| crystal | system | method | remark | result |
|---|---|---|---|---|
| a-SiOCN containing 11 at.% H (Si40O40N18C10H14 cell) | reaction Si-O + CH3OH → Si-OCH3 + H-O of one molecule with one Si-O bond, lowest located in a site search for this bond type | r²SCAN on r²SCAN+rVV10 geometries | the same calculation in r2SCAN+rVV10 missed its lab check on reaction energies; the glass is a bond-switching model | reaction energy (from the free gas and the empty glass, negative if favourable) -0.54 eV |
| elementary step SiCl4(ads) → SiCl3(ads) + Cl(ads) on PF3-precovered (2.9 nm⁻²) δ-Ni2Si(100) with Ni termination, indexed in the b < a < c setting | simulation cell of 1.05 nm² in the surface plane | RPBE//rev-vdW-DF2 | not checked against measurements | reaction energy (each species adsorbed separately) -0.56 eV |
| the reaction HCOOH* → HCOO* + H* on Mo(110) precovered with 2.3 (EtCp) per nm² | 1.75 nm² cell | optB88-vdW//rev-vdW-DF2 | not checked against measurements | reaction energy (each species adsorbed separately) -1.22 eV |
| otherwise H-covered 4H-SiC(11-20) | reaction N2(g) → N2* (addition to dangling bonds; one N atom bonds to each site) at two top atoms that face each other across a trough (bare Si and bare C), 1.07 nm² cell | r²SCAN+rVV10 | not checked against measurements | reaction energy (from the separated reactants to the product) -0.58 eV |
| β-Si3N4(0001) surface with 6.0 NH2 groups and 6.0 NH groups per nm² | etch step (*N)2Si(OH)2 + HF(g) → (*N)SiF(OH)2 + *NH (HF breaking the Si-N back bond; once the site has reacted with 1 H2O; the site also has a dative bond to *NH2), periodic slab with a lateral area of 1.50 nm² | r²SCAN+rVV10 | not checked against measurements; includes the relief of any strain from the step before; other bonds change too | reaction energy (from the separated reactants to the product) -1.98 eV |
| dissociation of adsorbed CO2 into adsorbed CO and O on the Al/Ru-terminated RuAl(110) surface | - | optB88-vdW//rev-vdW-DF2 | not checked against measurements | reaction energy (each species adsorbed separately) -1.66 eV |
| reaction C2H4* → 2 CH2* on Si-terminated PtSi(011) (axes b < a < c) precovered with 15.8 Si per nm² | simulation cell of 1.58 nm² in the surface plane | optB88-vdW//rev-vdW-DF2 | not checked against measurements; the surface itself rearranges; the layer rearranges into a higher form than its reference, and a lower one may exist; the search may have missed a lower arrangement of the layer | reaction energy (each species adsorbed separately) 0.21 eV |
| cleavage of AlH3Br* into AlH3* + Br* on a D0₂₃ ZrAl3(110) slab terminated by Al | - | rev-vdW-DF2 | this method puts whole depositions too far uphill | reaction energy (each species adsorbed separately) -0.35 eV |